Formula & Functional & Remark & Result \\
\hline
single Mo adatom on the Cu(111) surface alloy with 25 at.% Au in the outermost layer & transition-state theory on RPBE with r²SCAN+rVV10's prefactor & not checked against measurements; the saddle is unconfirmed; the added element's arrangement is assumed; only a scale, as the barrier is under 3 kT & single-path hopping rate in the most favorable direction at 400 °C 1.1e+11 s⁻¹ \\
single Cu adatom on 1 ML pseudomorphic Al/Ru(0001) & transition-state theory on r²SCAN+rVV10 & not checked against measurements; the added element's arrangement is assumed; only a scale, as the barrier is under 3 kT & single-path hopping rate in the most favorable direction at 100 °C 1.8e+11 s⁻¹; single-path hopping rate in the most favorable direction at 250 °C 3.7e+11 s⁻¹; single-path hopping rate in the most favorable direction at 400 °C 5.5e+11 s⁻¹ \\